DFT results

According to GAM, La2CoIn8 (P4/mmm) has a volume of 25.8 Å³ per atom.
At the PET-OMAD-S (machine-learned potential) level, BeCu2GeSe4 (I-42m) shows a volume of 19.9 Å³ per atom.
At the SevenNet-l3i5+D3(BJ) (machine-learned potential) level, Cd4HfSiO8 (P2/m) shows a volume of 12.1 Å³ per atom.
At the SevenNet-l3i5+D3(BJ) (machine-learned potential) level, O2BrF (Cc) (at 2 GPa) shows a volume of 14.6 Å³ per atom.